Calculated properties

| compound | symmetry | functional | remark | result |
|---|---|---|---|---|
| tetragonal SnCdAgNaS4 | I-4, #82 | MACE-MPA-0 (machine-learned potential) | - | modulus of rigidity (Hill average) 11.67 GPa; Hill Young's modulus E_H 31.91 GPa; single-crystal elastic constant C11 45.81 GPa; single-crystal elastic constant C12 37.69 GPa; single-crystal elastic constant C13 34.61 GPa; single-crystal elastic constant C33 56.25 GPa |
| trigonal Pt-Cd-Ga compound Pt2CdGa2 | P-3m1, #164 | PET-OMat-S (machine-learned potential) | - | modulus of rigidity (Hill average) 28.51 GPa; Hill Young's modulus E_H 78.99 GPa; single-crystal elastic constant C11 148.2 GPa; single-crystal elastic constant C12 86.41 GPa; single-crystal elastic constant C13 102.4 GPa; single-crystal elastic constant C33 159.2 GPa |
| Ca2Bi2O7 | P-1 | PET-OMat-S (machine-learned potential) | - | modulus of rigidity (Hill average) 21.13 GPa; Hill Young's modulus E_H 57.03 GPa; Poisson's ratio (Hill) 0.349; longitudinal wave speed c_L in a polycrystal 4.081 km/s; v_t (polycrystal) 1.964 km/s; Debye characteristic temperature from elastic data 256.6 K |
| orthorhombic Sc2S2Te | Immm, #71 | PET-OMAD-S (machine-learned potential) | - | modulus of rigidity (Hill average) 32.28 GPa; Hill Young's modulus E_H 79.58 GPa; Poisson's ratio (Hill) 0.233; longitudinal wave speed c_L in a polycrystal 4.888 km/s; v_t (polycrystal) 2.885 km/s; Debye characteristic temperature from elastic data 329.4 K |
| rhombohedral CdScSe2 (cadmium scandium selenide) | R-3m, #166 | PET-OMat-S (machine-learned potential) | - | modulus of rigidity (Hill average) 25.05 GPa; Hill Young's modulus E_H 64.31 GPa; single-crystal elastic constant C11 85.02 GPa; single-crystal elastic constant C12 26.90 GPa; single-crystal elastic constant C13 32.17 GPa; single-crystal elastic constant C33 94.27 GPa |
| triclinic ZnCdSi2Sb3P | P1, #1 | SevenNet-l3i5 (machine-learned potential) | - | modulus of rigidity (Hill average) 18.22 GPa; Hill Young's modulus E_H 48.43 GPa; highest zone-center phonon frequency of the computed cell 415.8 cm-1; mixing energy relative to CdZnSi2P4 and CdZnSi2Sb4 in the I-4 structure 19.32 meV per atom; Poisson's ratio (Hill) 0.329; longitudinal wave speed c_L in a polycrystal 3.831 km/s |
| rhombohedral La2Al2S (lanthanum aluminum sulfide) | R-3m, #166 | PET-MAD-S 1.6 (machine-learned potential) | - | modulus of rigidity (Hill average) 36.89 GPa; Hill Young's modulus E_H 93.28 GPa; single-crystal elastic constant C11 118.5 GPa; single-crystal elastic constant C12 43.06 GPa; single-crystal elastic constant C13 43.35 GPa; single-crystal elastic constant C33 98.88 GPa |
| trigonal In-Ag-Sn compound In2AgSn2 | P3m1, #156 | PET-OMat-S (machine-learned potential) | doubtful: it relaxed to a cell whose proportions differ from the given one's by over 8% | modulus of rigidity (Hill average) 3.54 GPa; Hill Young's modulus E_H 10.29 GPa; single-crystal elastic constant C11 40.97 GPa; single-crystal elastic constant C12 33.89 GPa; single-crystal elastic constant C13 35.78 GPa; single-crystal elastic constant C33 44.53 GPa |
| monoclinic Al5P2SbAs2 | C2, #5 | PET-MAD-S 1.6 (machine-learned potential) | - | modulus of rigidity (Hill average) 39.88 GPa; Hill Young's modulus E_H 99.80 GPa; highest zone-center phonon frequency of the computed cell 403.0 cm-1; mixing energy relative to Al5P2As3 and Al5P2Sb3 in the C2 structure 13.72 meV per atom; Poisson's ratio (Hill) 0.251; theoretical Vickers hardness (H_v, empirical model) 6.021 GPa |
| monoclinic GaRb3P2O8 | C2/m, #12 | DFT-PBEsol | - | modulus of rigidity (Hill average) 34.44 GPa; Hill Young's modulus E_H 89.02 GPa; Poisson's ratio (Hill) 0.292; longitudinal wave speed c_L in a polycrystal 5.199 km/s; v_t (polycrystal) 2.816 km/s |
| monoclinic Rb4TeSeS4 | Cm, #8 | SevenNet-l3i5 (machine-learned potential) | - | modulus of rigidity (Hill average) 2.84 GPa; Hill Young's modulus E_H 7.79 GPa; Poisson's ratio (Hill) 0.371; longitudinal wave speed c_L in a polycrystal 2.048 km/s; v_t (polycrystal) 0.928 km/s; Debye characteristic temperature from elastic data 96.14 K |
| L10 CuPd | - | DFT-PBEsol | - | modulus of rigidity (Hill average) 52.16 GPa; Hill Young's modulus E_H 143.0 GPa; single-crystal elastic constant C11 206.6 GPa; single-crystal elastic constant C12 173.4 GPa; single-crystal elastic constant C44 104.9 GPa; E − E(CsCl-type) 0.92 meV per atom |
| cubic TaRu3B (tantalum ruthenium boride) | Pm-3m, #221 | SevenNet-0 (machine-learned potential) | - | modulus of rigidity (Hill average) 69.50 GPa; Hill Young's modulus E_H 191.3 GPa; single-crystal elastic constant C11 435.0 GPa; single-crystal elastic constant C12 170.2 GPa; single-crystal elastic constant C44 43.76 GPa; Poisson's ratio (Hill) 0.377 |
| rhombohedral InAl5As6 (indium aluminum arsenide) | R3, #146 | DFT-PBEsol | - | modulus of rigidity (Hill average) 35.75 GPa; Hill Young's modulus E_H 91.49 GPa; single-crystal elastic constant C11 121.5 GPa; single-crystal elastic constant C12 48.57 GPa; single-crystal elastic constant C13 35.36 GPa |
| tetragonal HfCr2N (hafnium chromium nitride) | P4/nmm, #129 | MACE-MPA-0 (machine-learned potential) | - | modulus of rigidity (Hill average) 96.55 GPa; Hill Young's modulus E_H 255.7 GPa; single-crystal elastic constant C11 417.6 GPa; single-crystal elastic constant C12 162.7 GPa; single-crystal elastic constant C13 143.5 GPa; single-crystal elastic constant C33 444.6 GPa |
| orthorhombic ordered In0.6Ga0.4As | Imm2, #44 | PET-MAD-S 1.6 (machine-learned potential) | - | modulus of rigidity (Hill average) 30.81 GPa; Hill Young's modulus E_H 78.40 GPa; Poisson's ratio (Hill) 0.272; theoretical Vickers hardness (H_v, empirical model) 4.652 GPa; longitudinal wave speed c_L in a polycrystal 4.246 km/s; v_t (polycrystal) 2.375 km/s |